DFT results

Calculations on Y₁₂O₁₂C₄N₈TeSe [P-3m1, No. 164] with r²SCAN yield a net spin moment of 0.00 μ_B/atom.
Calculations on Be2SnGeAs4 [P2221] with r2SCAN+rVV10 yield a net spin moment of 0.00 μ_B/atom.
With r2SCAN+U, we obtain for V₂BeO₆ [P4₃2₁2, No. 96] (remark: the magnetic order is undecided) a net spin moment of 0.00 μ_B/atom.
With r²SCAN, we obtain for HoB₄ [P4/mbm, No. 127] (remark: 4f moments left out) a net spin moment of 0.00 μ_B/atom.
With r²SCAN, we obtain for TiCuLaBaO₆ [P4/mmm, No. 123] a net spin moment of 0.00 μ_B/atom.
With r²SCAN, we obtain for InMgSbTe [Pmn2₁, No. 31] a net spin moment of 0.00 μ_B/atom.
Calculations on Ga₁₂SbAs₄P₇ [Cm, No. 8] with r2SCAN+rVV10 yield a net spin moment of 0.00 μ_B/atom.
Calculations on CsSc4Se6 [P2/m] with r²SCAN yield a net spin moment of 0.00 μ_B/atom.
Calculations on LaNaSe₂ [R-3m, No. 166] with r2SCAN+rVV10 yield a net spin moment of 0.00 μ_B/atom.
With r²SCAN, we obtain for HfSn [Cmcm] a net spin moment of 0.00 μ_B/atom.
With r²SCAN, we obtain for Ni₃Lu [Pm-3m, No. 221] a net spin moment of 0.15 μ_B/atom.
Calculations on TaZr₃N₄ [P4/mmm, No. 123] with r²SCAN yield a net spin moment of 0.00 μ_B/atom.
Calculations on Pb₄Al₂AgZr₈N₄ [Pm, No. 6] with PBEsol yield a net spin moment of 0.00 μ_B/atom.
Calculations on Ta₂HfC₃ [C2/m, No. 12] with r²SCAN yield a net spin moment of 0.00 μ_B/atom.
With r²SCAN, we obtain for GeWO₅ [P4/n, No. 85] a net spin moment of 0.00 μ_B/atom.
Calculations on WTeO5 [P21] with r2SCAN+rVV10 yield a net spin moment of 0.00 μ_B/atom.